compound	method	V/N [Å³ per atom]
normal spinel Mg₂SnO₄	DFT (PBEsol)	11.3